Simulation summary

formula & symmetry & case & method & MLIP-BTE fraction of phonon thermal conductivity arising from intermode tunneling at 300 K [%] & τ_4ph⁻¹/τ_tot⁻¹ for heat-carrying phonons at T = 300 K (machine-learned potential, Boltzmann equation) [%] & cutoff MFP giving half of the total lattice thermal conductivity at 300 K by the BTE with a machine-learned force field [nm] & κ_lat (a axis, 300 K, MLIP-BTE) [W/(m K)] & κL along b at 300 K (BTE, MLIP) [W/(m K)] & phonon thermal conductivity along the c axis at 300 K from the BTE with an ML potential [W/(m K)] \\
\hline
CuAuGa2Te4 & I-4 & temperature: 300 & Boltzmann equation in PET-OMat, on a structure that the potential relaxed and DFT didn't & 7.07 & 22.2 & 33.4 & 1.28 & 1.28 & 1.18 \\